Simulation summary

Task: estimate the hybrid DFT (HSE06) result for Sn on Hf's site next to interstitial O in monoclinic HfO2 (P21/c).
Answer: binding energy E_b (Fermi level at the host's own trapped hole's level, positive if bound) 0.07 eV, binding energy E_b (E_F = E_v + E_g/2, positive if bound) 0.06 eV and binding energy E_b (neutral pair from neutral constituents, positive if bound) -0.02 eV